| compound | symmetry | system | theory | calculated energy band gap [eV] | measured |
|---|---|---|---|---|---|
| Al3InAsSb3(11-20) slab | R3m | 8.7 Å film | PBEsol+D3(BJ) | 0.49 | - |
| CsI | Fm-3m | - | HSE06@PBE | 4.93 | CsI (B2 (CsCl type), Pm-3m): band gap = 6.4 eV (at zero pressure) |